isolated slab with 6 metal-atom layers built from bulk P21/c HfO2 in the (010) orientation, 2 HF(ads) per side per cell, cell area 26 Å²
functional: r2SCAN+rVV10
remark: not checked against measurements
average bond length d_avg in cation layer 1 from the surface (mean of both sides of the slab): 2.101 Å
average bond length d_avg in cation layer 2 from the surface (mean of both sides of the slab): 2.126 Å
average bond length d_avg in cation layer 3 from the surface (mean of both sides of the slab): 2.124 Å

isolated slab with 8 metal-atom layers built from bulk P21/c ZrO2 in the (011) orientation, pristine surfaces, ε_biaxial = +1.5%
functional: r2SCAN+rVV10
remark: not checked against measurements
average bond length d_avg in cation layer 1 from the surface (mean of both sides of the slab): 2.076 Å
average bond length d_avg in cation layer 2 from the surface (mean of both sides of the slab): 2.140 Å
average bond length d_avg in cation layer 3 from the surface (mean of both sides of the slab): 2.144 Å
average bond length d_avg in cation layer 4 from the surface (mean of both sides of the slab): 2.150 Å

freestanding (110)-oriented Hf0.5Zr0.5O2 thin film 8 cation layers thick, cut from the ferroelectric orthorhombic Pca2_1 phase, polar axis c, Hf and Zr in alternate planes, with 1 × (3 O replaced by 2 N) on each face per 37 Å² cell
functional: r2SCAN+rVV10
remark: not checked against measurements
mean cation–anion bond length in cation layer 1 (numbered from the higher-vacuum-level side): 2.069 Å
mean cation–anion bond length in cation layer 2 (numbered from the higher-vacuum-level side): 2.142 Å
mean cation–anion bond length in cation layer 3 (numbered from the higher-vacuum-level side): 2.150 Å
mean cation–anion bond length in cation layer 4 (numbered from the higher-vacuum-level side): 2.130 Å
mean cation–anion bond length in cation layer 5 (numbered from the higher-vacuum-level side): 2.133 Å
mean cation–anion bond length in cation layer 6 (numbered from the higher-vacuum-level side): 2.152 Å

a free-standing (100) film of 8 cation layers cut from anatase (I41/amd) TiO2, 2×1 cell, with 4 H2O taken up on each face per 72 Å² cell
functional: r2SCAN+rVV10
remark: not checked against measurements
average bond length d_avg in cation layer 1 from the surface (mean of both sides of the slab): 1.934 Å
average bond length d_avg in cation layer 2 from the surface (mean of both sides of the slab): 1.950 Å
average bond length d_avg in cation layer 3 from the surface (mean of both sides of the slab): 1.943 Å
average bond length d_avg in cation layer 4 from the surface (mean of both sides of the slab): 1.945 Å

freestanding (10-10)-oriented film of wurtzite GaN (P63mc, 7 cation layers thick), uncovered surfaces
functional: r2SCAN+rVV10
remark: not checked against measurements
average bond length d_avg in cation layer 1 from the surface (mean of both sides of the slab): 1.901 Å
average bond length d_avg in cation layer 2 from the surface (mean of both sides of the slab): 1.949 Å
average bond length d_avg in cation layer 3 from the surface (mean of both sides of the slab): 1.947 Å
average bond length d_avg in cation layer 4 from the surface (mean of both sides of the slab): 1.947 Å